LDA against the same structure relaxed again gives BN (F-43m) (compare: structure) a LDA energy relative to the lower-energy structure reported for its trial of -61 meV atom⁻¹.